Within r2SCAN+rVV10, the band of the twist of CH2 bonded to C and N (mixed with the rock of CH3 bonded to C; the lower in wavenumber of 2 such; one mode per cell) at the reacting site before the step O-H* + O-SiH2(NEt2)* → (O)2SiH2* + HNEt2 (earlier: SiH2(NEt2)2 binds at O-H and loses NEt2 as HNEt2) on amorphous InGaZnO$_{4}$ surface with 6.9 OH groups per nm² (1.2 nm² surface cell) (remark: not checked against measurements; one small patch, and a learned potential made the glass) is found to have a surface-normal component of the infrared intensity per cell of 3.0 km/mol.